Relaxed structures from a DFT study of Ru on Si's site at the Frank partial of interstitial type in Si (Fd-3m)

They can include metastable forms and reference structures, such as a clean host or a free molecule. Learned potentials proposed many of the starting structures, and made any amorphous part.

The defect in the dipole's cell (RuSi623), relaxed in r2SCAN:
624
Lattice="20.0514 -20.3168 -0.0005 20.2121 20.3168 -0.0013 0 0 15.3992" pbc="T T T"
Si 25.357 -12.391 0.02
Si 18.648 -9.758 0.018
Si 14.117 -9.162 0.002
Si 20.897 -9.009 0.039
Si 14.135 -6.77 0.042
Si 25.557 6.791 0.037
Si 18.797 9.02 0.038
Si 25.578 9.184 0
Si 21.046 9.77 0.017
Si 14.335 12.401 0.02
Si 25.372 -10.047 0.058
Si 27.657 -9.518 0.102
Si 27.653 -7.134 0.119
Si 20.922 -6.656 0.079
Si 29.919 -6.557 0.13
Si 23.203 -5.969 0.1
Si 16.37 -5.897 0.067
Si 23.244 -3.59 0.14
Si 16.384 -3.517 0.118
Si 11.8 -2.811 0.119
Si 18.662 -2.737 0.128
Si 21.033 2.751 0.128
Ru 27.911 2.785 0.12
Si 23.309 3.53 0.118
Si 16.452 3.605 0.14
Si 23.326 5.911 0.066
Si 16.494 5.981 0.1
Si 9.776 6.563 0.132
Si 18.774 6.669 0.078
Si 12.04 7.144 0.119
Si 12.037 9.526 0.103
Si 14.321 10.057 0.058
Si 29.935 -4.159 0.177
Si 25.535 -2.886 0.166
Si 18.712 -0.365 0.192
Si 20.988 0.38 0.192
Si 14.165 2.896 0.167
Si 9.757 4.165 0.176
Si 25.515 -0.457 0.276
Si 14.176 0.474 0.279
Si 11.915 -0.294 0.425
Si 27.78 0.328 0.449
Si 8.301 -1.339 1.471
Si 31.383 1.357 1.471
Si 6.013 -1.136 1.596
Si 33.67 1.15 1.597
Si 19.745 -19.146 1.749
Si 35.84 -1.944 1.738
Si 33.729 -1.112 1.654
Si 5.954 1.126 1.655
Si 3.844 1.956 1.738
Si 37.81 1.98 1.73
Si 22.087 18.349 1.73
Si 19.939 19.159 1.748
Si 17.556 -15.995 1.835
Si 6.386 -4.768 1.839
Si 8.504 -3.635 1.839
Si 31.145 3.655 1.812
Si 33.283 4.779 1.829
Si 22.13 16.007 1.834
Si 24.117 -16.06 1.869
Si 19.751 -15.204 1.853
Si 13.075 -13.211 1.863
Si 26.441 -13.25 1.945
Si 19.752 -12.872 1.897
Si 15.259 -12.233 1.886
Si 21.986 -12.144 1.919
Si 15.271 -9.875 1.924
Si 10.81 -9.571 1.889
Si 17.5 -9.019 1.946
Si 10.857 -7.193 1.887
Si 33.329 -4.731 1.898
Si 35.625 -4.245 1.868
Si 26.762 3.578 1.944
Si 6.361 4.741 1.897
Si 26.726 6.048 1.949
Si 28.839 7.215 1.878
Si 22.194 9.03 1.945
Si 28.889 9.596 1.888
Si 24.422 9.887 1.923
Si 17.705 12.154 1.919
Si 24.431 12.246 1.885
Si 19.939 12.884 1.896
Si 26.613 13.222 1.865
Si 13.252 13.26 1.945
Si 19.935 15.215 1.853
Si 28.739 -10.438 2.031
Si 22.009 -9.808 1.961
Si 24.284 -9.181 1.986
Si 31 -7.491 2.041
Si 24.307 -6.818 2.022
Si 17.518 -6.656 1.988
Si 26.587 -6.2 2.047
Si 12.978 -6.03 1.97
Si 19.781 -5.881 2.007
Si 12.968 -3.594 2.035
Si 19.814 -3.517 2.049
Si 15.229 -2.735 2.05
Si 24.474 2.747 2.038
Si 19.882 3.53 2.05
Si 19.915 5.893 2.007
Si 13.107 6.209 2.047
Si 22.177 6.668 1.986
Si 15.388 6.828 2.022
Si 8.694 7.499 2.042
Si 15.409 9.191 1.986
Si 17.684 9.819 1.961
Si 10.955 10.445 2.031
Si 26.624 -3.791 2.084
Si 28.904 -3.16 2.14
Si 22.102 -2.786 2.068
Si 22.127 -0.41 2.124
Si 17.572 0.423 2.124
Si 17.595 2.799 2.068
Si 10.792 3.157 2.136
Si 13.07 3.801 2.083
Si 15.305 -0.34 2.177
Si 24.394 0.354 2.177
Si 28.811 -0.724 2.425
Si 10.878 0.719 2.425
Si 8.827 -0.069 3.334
Si 30.86 0.08 3.332
Si 5.036 -1.926 3.543
Si 34.649 1.939 3.543
Si 32.534 -1.583 3.577
Si 2.881 -1.159 3.646
Si 36.804 1.172 3.645
Si 7.154 1.596 3.575
Si 20.758 -18.343 3.678
Si 36.84 -1.142 3.662
Si 2.844 1.155 3.662
Si 34.494 4.229 3.745
Si 18.927 18.355 3.677
Si 20.829 -16 3.773
Si 23.046 -15.262 3.796
Si 16.454 -15.23 3.762
Si 16.426 -12.908 3.806
Si 23.077 -12.948 3.841
Si 18.64 -12.1 3.825
Si 11.954 -10.234 3.815
Si 9.708 -6.54 3.802
Si 5.182 -4.216 3.754
Si 9.728 -4.149 3.787
Si 32.249 -3.871 3.821
Si 7.444 3.882 3.819
Si 29.964 4.163 3.782
Si 29.984 6.555 3.797
Si 32.118 7.718 3.792
Si 25.583 9.174 3.845
Si 27.74 10.248 3.814
Si 21.05 12.111 3.825
Si 27.785 12.614 3.793
Si 23.263 12.919 3.806
Si 16.615 12.959 3.841
Si 23.226 15.241 3.764
Si 16.643 15.273 3.797
Si 18.859 16.012 3.773
Si 25.357 -12.391 3.87
Si 25.372 -10.047 3.909
Si 18.647 -9.759 3.867
Si 14.115 -9.166 3.852
Si 20.896 -9.01 3.889
Si 14.134 -6.773 3.891
Si 20.922 -6.658 3.929
Si 16.368 -5.899 3.917
Si 27.902 2.82 3.942
Si 23.33 5.909 3.913
Si 16.494 5.981 3.95
Si 18.774 6.669 3.929
Si 25.567 6.775 3.884
Si 18.798 9.02 3.889
Si 21.046 9.77 3.867
Si 14.322 10.057 3.909
Si 14.336 12.4 3.871
Si 27.657 -9.518 3.953
Si 27.654 -7.135 3.969
Si 29.919 -6.557 3.982
Si 23.201 -5.969 3.95
Si 29.938 -4.161 4.031
Si 23.245 -3.593 3.99
Si 16.383 -3.518 3.967
Si 25.531 -2.882 4.018
Si 11.8 -2.812 3.969
Si 18.661 -2.738 3.978
Si 18.712 -0.365 4.042
Si 20.988 0.379 4.042
Si 21.039 2.75 3.976
Si 14.165 2.895 4.018
Si 23.32 3.53 3.964
Si 16.451 3.605 3.99
Si 9.757 4.165 4.026
Si 9.776 6.563 3.982
Si 12.04 7.144 3.969
Si 12.037 9.526 3.953
Si 25.524 -0.46 4.129
Si 14.175 0.474 4.129
Si 11.915 -0.295 4.275
Si 27.787 0.303 4.276
Si 8.3 -1.339 5.321
Si 31.386 1.352 5.32
Si 6.012 -1.136 5.446
Si 33.674 1.149 5.447
Si 33.735 -1.113 5.506
Si 5.954 1.126 5.505
Si 19.745 -19.147 5.599
Si 35.844 -1.945 5.589
Si 3.843 1.956 5.588
Si 37.81 1.98 5.581
Si 22.087 18.349 5.58
Si 19.939 19.159 5.598
Si 24.116 -16.061 5.719
Si 17.554 -15.995 5.682
Si 19.75 -15.204 5.702
Si 13.077 -13.209 5.714
Si 19.751 -12.873 5.746
Si 15.26 -12.233 5.736
Si 10.808 -9.575 5.739
Si 10.856 -7.196 5.736
Si 6.386 -4.768 5.688
Si 33.331 -4.731 5.748
Si 35.626 -4.245 5.719
Si 8.504 -3.634 5.689
Si 31.185 3.649 5.684
Si 6.36 4.74 5.747
Si 33.303 4.781 5.687
Si 28.839 7.21 5.733
Si 28.886 9.59 5.738
Si 24.432 12.242 5.732
Si 19.939 12.883 5.746
Si 26.614 13.222 5.714
Si 19.936 15.215 5.703
Si 22.13 16.007 5.683
Si 26.441 -13.25 5.794
Si 21.986 -12.144 5.769
Si 15.271 -9.875 5.774
Si 22.009 -9.809 5.81
Si 24.284 -9.181 5.835
Si 17.5 -9.019 5.796
Si 17.518 -6.657 5.837
Si 12.977 -6.032 5.82
Si 26.72 6.041 5.815
Si 22.18 6.667 5.835
Si 22.196 9.028 5.794
Si 15.409 9.191 5.836
Si 17.685 9.819 5.811
Si 24.425 9.882 5.77
Si 17.705 12.154 5.769
Si 13.252 13.26 5.795
Si 28.739 -10.438 5.881
Si 31 -7.492 5.892
Si 24.307 -6.817 5.871
Si 26.587 -6.199 5.897
Si 19.78 -5.881 5.857
Si 26.624 -3.791 5.933
Si 12.968 -3.595 5.884
Si 19.814 -3.518 5.899
Si 22.101 -2.786 5.918
Si 15.228 -2.736 5.899
Si 24.47 2.748 5.898
Si 17.597 2.799 5.917
Si 19.886 3.529 5.898
Si 26.729 3.604 5.872
Si 13.071 3.801 5.933
Si 19.917 5.893 5.856
Si 13.108 6.209 5.897
Si 15.388 6.827 5.872
Si 8.693 7.499 5.891
Si 10.955 10.445 5.881
Si 28.903 -3.149 5.988
Si 22.127 -0.41 5.975
Si 15.305 -0.34 6.027
Si 17.572 0.422 5.974
Si 24.393 0.352 6.027
Si 10.792 3.157 5.986
Si 28.815 -0.712 6.278
Si 10.878 0.719 6.274
Si 8.827 -0.069 7.183
Si 30.863 0.083 7.185
Si 5.035 -1.926 7.393
Si 32.535 -1.584 7.426
Si 7.154 1.596 7.424
Si 34.65 1.94 7.394
Si 20.757 -18.343 7.529
Si 2.879 -1.159 7.496
Si 36.842 -1.142 7.513
Si 2.844 1.155 7.512
Si 36.805 1.171 7.495
Si 18.928 18.355 7.528
Si 20.826 -16.001 7.623
Si 23.044 -15.262 7.646
Si 16.463 -15.229 7.615
Si 5.182 -4.216 7.604
Si 9.728 -4.15 7.636
Si 29.965 4.163 7.635
Si 34.508 4.23 7.602
Si 29.986 6.555 7.649
Si 32.12 7.718 7.643
Si 27.785 12.613 7.643
Si 23.227 15.239 7.614
Si 16.644 15.273 7.646
Si 18.86 16.012 7.623
Si 16.428 -12.907 7.657
Si 23.077 -12.949 7.691
Si 25.356 -12.391 7.72
Si 18.641 -12.099 7.675
Si 11.954 -10.234 7.665
Si 18.648 -9.759 7.717
Si 14.115 -9.166 7.702
Si 20.896 -9.009 7.738
Si 14.133 -6.773 7.741
Si 9.707 -6.54 7.651
Si 32.248 -3.871 7.669
Si 7.444 3.882 7.669
Si 25.564 6.782 7.739
Si 18.799 9.02 7.738
Si 25.582 9.176 7.7
Si 21.048 9.769 7.716
Si 27.74 10.249 7.663
Si 21.051 12.11 7.674
Si 14.336 12.4 7.72
Si 23.264 12.916 7.654
Si 16.615 12.959 7.691
Si 25.372 -10.048 7.758
Si 27.656 -9.518 7.802
Si 27.654 -7.135 7.819
Si 20.922 -6.658 7.778
Si 29.918 -6.554 7.831
Si 23.201 -5.969 7.799
Si 16.368 -5.899 7.766
Si 23.245 -3.593 7.84
Si 16.383 -3.519 7.817
Si 11.8 -2.812 7.819
Si 18.661 -2.738 7.828
Si 21.039 2.75 7.828
Si 27.896 2.824 7.821
Si 23.318 3.531 7.819
Si 16.454 3.605 7.84
Si 23.329 5.911 7.765
Si 16.496 5.98 7.799
Si 9.776 6.563 7.831
Si 18.775 6.669 7.778
Si 12.04 7.143 7.819
Si 12.038 9.525 7.802
Si 14.322 10.057 7.758
Si 29.936 -4.158 7.878
Si 25.531 -2.884 7.868
Si 18.711 -0.365 7.892
Si 20.987 0.378 7.892
Si 14.166 2.895 7.867
Si 9.757 4.165 7.876
Si 25.521 -0.461 7.98
Si 14.175 0.474 7.979
Si 11.915 -0.295 8.124
Si 27.781 0.304 8.13
Si 8.3 -1.338 9.171
Si 31.386 1.352 9.175
Si 6.013 -1.136 9.296
Si 33.673 1.149 9.298
Si 19.744 -19.147 9.45
Si 35.843 -1.945 9.438
Si 33.733 -1.113 9.356
Si 5.954 1.126 9.355
Si 3.844 1.956 9.437
Si 37.808 1.979 9.432
Si 22.086 18.349 9.431
Si 19.939 19.158 9.449
Si 17.556 -15.996 9.535
Si 6.386 -4.767 9.539
Si 8.504 -3.634 9.538
Si 31.187 3.65 9.538
Si 33.304 4.782 9.537
Si 22.131 16.006 9.532
Si 24.116 -16.061 9.568
Si 19.751 -15.204 9.554
Si 26.441 -13.251 9.644
Si 13.078 -13.208 9.565
Si 19.752 -12.872 9.596
Si 15.261 -12.232 9.585
Si 21.986 -12.144 9.618
Si 15.272 -9.875 9.623
Si 10.808 -9.574 9.589
Si 17.5 -9.018 9.645
Si 10.856 -7.195 9.585
Si 33.33 -4.731 9.596
Si 35.625 -4.245 9.568
Si 6.36 4.74 9.597
Si 28.84 7.212 9.585
Si 22.195 9.03 9.645
Si 28.887 9.591 9.587
Si 24.423 9.886 9.621
Si 17.705 12.154 9.618
Si 24.432 12.244 9.585
Si 19.939 12.883 9.595
Si 26.613 13.223 9.563
Si 13.252 13.26 9.644
Si 19.936 15.215 9.552
Si 28.739 -10.438 9.73
Si 22.009 -9.809 9.66
Si 24.284 -9.181 9.685
Si 31 -7.492 9.739
Si 24.307 -6.817 9.721
Si 17.518 -6.656 9.687
Si 26.587 -6.198 9.746
Si 12.977 -6.031 9.669
Si 19.78 -5.881 9.706
Si 12.968 -3.594 9.734
Si 19.814 -3.517 9.749
Si 15.228 -2.735 9.749
Si 26.731 3.608 9.749
Si 19.917 5.893 9.707
Si 26.721 6.044 9.67
Si 13.108 6.208 9.747
Si 22.179 6.668 9.687
Si 15.388 6.827 9.721
Si 8.693 7.499 9.741
Si 15.41 9.191 9.685
Si 17.685 9.819 9.66
Si 10.955 10.445 9.73
Si 26.625 -3.791 9.783
Si 28.903 -3.147 9.837
Si 22.101 -2.786 9.767
Si 22.127 -0.409 9.824
Si 17.571 0.423 9.824
Si 24.472 2.749 9.754
Si 17.598 2.799 9.768
Si 10.792 3.157 9.835
Si 19.888 3.53 9.75
Si 13.071 3.801 9.782
Si 15.305 -0.34 9.876
Si 24.393 0.353 9.878
Si 28.811 -0.709 10.135
Si 10.878 0.719 10.124
Si 8.827 -0.069 11.033
Si 30.859 0.085 11.04
Si 5.036 -1.927 11.243
Si 34.645 1.938 11.249
Si 32.531 -1.583 11.275
Si 2.881 -1.159 11.345
Si 36.801 1.171 11.347
Si 7.154 1.596 11.274
Si 20.759 -18.343 11.378
Si 36.838 -1.142 11.364
Si 2.845 1.155 11.362
Si 18.925 18.355 11.379
Si 20.829 -16 11.474
Si 23.046 -15.262 11.496
Si 16.459 -15.229 11.466
Si 16.428 -12.907 11.507
Si 23.077 -12.948 11.54
Si 18.641 -12.099 11.525
Si 11.955 -10.232 11.514
Si 9.708 -6.539 11.5
Si 5.182 -4.216 11.454
Si 9.728 -4.148 11.486
Si 32.248 -3.871 11.517
Si 7.444 3.882 11.518
Si 29.967 4.166 11.487
Si 34.501 4.23 11.456
Si 29.987 6.558 11.501
Si 32.12 7.721 11.492
Si 27.74 10.251 11.512
Si 21.05 12.111 11.524
Si 27.785 12.616 11.492
Si 23.263 12.919 11.505
Si 16.615 12.959 11.54
Si 23.226 15.241 11.464
Si 16.643 15.273 11.496
Si 18.859 16.012 11.473
Si 25.357 -12.391 11.569
Si 25.372 -10.047 11.607
Si 18.648 -9.758 11.567
Si 14.116 -9.164 11.551
Si 20.896 -9.009 11.588
Si 14.134 -6.772 11.591
Si 20.922 -6.658 11.628
Si 23.201 -5.969 11.649
Si 16.369 -5.898 11.616
Si 23.33 5.911 11.617
Si 16.495 5.981 11.649
Si 18.774 6.669 11.628
Si 25.563 6.785 11.589
Si 18.798 9.02 11.588
Si 25.582 9.181 11.552
Si 21.046 9.77 11.566
Si 14.322 10.057 11.608
Si 14.336 12.4 11.569
Si 27.657 -9.518 11.651
Si 27.654 -7.135 11.667
Si 29.918 -6.557 11.679
Si 29.936 -4.161 11.724
Si 23.245 -3.593 11.689
Si 16.383 -3.518 11.667
Si 25.531 -2.882 11.716
Si 11.8 -2.811 11.669
Si 18.662 -2.737 11.678
Si 18.711 -0.364 11.741
Si 20.987 0.38 11.741
Si 21.042 2.751 11.681
Si 27.902 2.829 11.704
Si 14.165 2.895 11.716
Si 23.325 3.532 11.675
Si 16.451 3.605 11.689
Si 9.757 4.165 11.726
Si 9.776 6.563 11.681
Si 12.04 7.144 11.668
Si 12.037 9.526 11.652
Si 25.521 -0.459 11.831
Si 14.176 0.474 11.829
Si 11.915 -0.294 11.974
Si 27.779 0.307 11.99
Si 8.301 -1.339 13.021
Si 31.375 1.359 13.032
Si 6.013 -1.136 13.146
Si 33.725 -1.113 13.207
Si 5.954 1.126 13.204
Si 33.663 1.148 13.151
Si 19.745 -19.146 13.298
Si 35.837 -1.944 13.29
Si 3.844 1.956 13.287
Si 37.81 1.979 13.28
Si 22.087 18.349 13.28
Si 19.94 19.159 13.298
Si 24.117 -16.061 13.418
Si 17.556 -15.995 13.385
Si 19.752 -15.204 13.403
Si 13.078 -13.206 13.414
Si 19.752 -12.872 13.446
Si 15.262 -12.23 13.435
Si 10.811 -9.569 13.438
Si 10.857 -7.191 13.435
Si 6.386 -4.768 13.389
Si 33.329 -4.731 13.446
Si 35.624 -4.245 13.418
Si 8.504 -3.635 13.388
Si 31.166 3.66 13.403
Si 6.361 4.741 13.447
Si 33.296 4.786 13.389
Si 28.839 7.221 13.435
Si 28.89 9.602 13.436
Si 24.43 12.246 13.434
Si 19.939 12.884 13.445
Si 26.613 13.222 13.413
Si 19.935 15.215 13.402
Si 22.13 16.007 13.383
Si 26.441 -13.25 13.494
Si 21.987 -12.144 13.468
Si 15.272 -9.873 13.473
Si 22.009 -9.808 13.51
Si 24.285 -9.181 13.535
Si 17.501 -9.017 13.495
Si 17.519 -6.655 13.537
Si 12.979 -6.029 13.519
Si 26.724 6.061 13.524
Si 22.177 6.668 13.536
Si 22.194 9.03 13.495
Si 15.409 9.191 13.535
Si 17.684 9.819 13.51
Si 24.421 9.888 13.471
Si 17.705 12.154 13.468
Si 13.251 13.26 13.494
Si 28.739 -10.438 13.58
Si 31 -7.492 13.589
Si 24.307 -6.817 13.57
Si 26.587 -6.201 13.596
Si 19.782 -5.88 13.556
Si 26.624 -3.792 13.631
Si 12.968 -3.593 13.584
Si 19.815 -3.516 13.598
Si 22.103 -2.784 13.617
Si 15.229 -2.735 13.599
Si 17.595 2.799 13.616
Si 24.485 2.755 13.616
Si 19.883 3.53 13.597
Si 13.07 3.801 13.632
Si 19.915 5.893 13.556
Si 13.107 6.209 13.597
Si 15.388 6.828 13.571
Si 8.694 7.498 13.591
Si 10.955 10.445 13.58
Si 28.905 -3.157 13.683
Si 22.127 -0.406 13.673
Si 15.305 -0.34 13.726
Si 17.572 0.423 13.674
Si 24.393 0.358 13.728
Si 10.792 3.158 13.685
Si 26.775 3.603 13.675
Si 28.786 -0.72 13.997
Si 10.878 0.719 13.974
Si 8.828 -0.069 14.883
Si 30.843 0.085 14.892
Si 5.036 -1.927 15.093
Si 32.522 -1.583 15.128
Si 7.155 1.596 15.124
Si 34.648 1.94 15.094
Si 20.758 -18.343 15.228
Si 2.881 -1.159 15.195
Si 36.839 -1.142 15.212
Si 2.845 1.155 15.211
Si 36.803 1.172 15.194
Si 18.926 18.355 15.227
Si 20.829 -16 15.323
Si 23.046 -15.262 15.346
Si 16.459 -15.229 15.315
Si 5.182 -4.217 15.304
Si 9.728 -4.149 15.336
Si 29.873 4.173 15.322
Si 34.5 4.23 15.302
Si 29.991 6.565 15.345
Si 32.123 7.727 15.341
Si 27.785 12.615 15.343
Si 23.226 15.241 15.314
Si 16.643 15.273 15.346
Si 18.859 16.012 15.323
Si 16.427 -12.907 15.356
Si 23.077 -12.948 15.39
Si 18.641 -12.099 15.375
Si 11.957 -10.227 15.364
Si 9.708 -6.54 15.351
Si 32.249 -3.871 15.369
Si 7.444 3.882 15.368
Si 27.74 10.248 15.363
Si 21.05 12.111 15.374
Si 23.263 12.919 15.356
Si 16.614 12.959 15.39
